tetragonal Y2HfNbSi2 (space group P-4m2, #115), lattice fixed to that of Y2TaNbSi2; OFR2; density of states within about 0.2 eV of the Fermi level: 0.923 states/eV per atom